DFT results

## Si diffusion along the Rh(111)/N-terminated TiN(111) coincidence interface, 16:13 coincidence cell, rotation angle 13.9°, TiN strained by -0.4% and -0.4%
r2SCAN results
remark: this method missed its lab check; an idealized interface
segregation energy relative to the most stable site in bulk Rh (negative = favourable): -0.26 eV

## Ge diffusion along the coincidence interface of Rh(111) with Al-terminated α-Al2O3(0001), matched at 3:1 surface cells, rotated by 30°, Al2O3 strained by -2.2% and -2.2%
PBEsol results
remark: the same calculation in r2SCAN missed its lab check; an idealized interface; the cell's two interfaces act on each other across the thin layer
segregation energy relative to the most stable site in bulk Rh (negative = favourable): -0.31 eV